First-principles data

dissociative ionization of gaseous ZrHCl₃ into ZrCl₃ + H⁺ + 2 e⁻ by electron impact | PBE0-D3(BJ)//ωB97X-D3(BJ) (remark: not checked against measurements) | 0 K thermochemical threshold energy 16.43 eV
the gas-phase dissociative electron attachment e⁻ + PPhCl2 → PPhCl + Cl⁻ | ωB97M-V//ωB97X-D3(BJ) (remark: not checked against measurements) | 0 K thermochemical threshold energy -0.25 eV
gas-phase ion-pair formation e⁻ + Te(NMe2)2 → Te(NMe2)⁺ + NMe2⁻ + e⁻ | PBE0-D3(BJ)//ωB97X-D3(BJ) (remark: not checked against measurements) | 0 K thermochemical threshold energy 8.73 eV
the gas-phase dissociative ionization e⁻ + Ru(chd)(CO) → Ru(CO)⁺ + chd + 2 e⁻, chd: 1,3-cyclohexadiene | B2GP-PLYP-D3(BJ)//ωB97X-D3(BJ) (remark: not checked against measurements) | 0 K thermochemical threshold energy 10.65 eV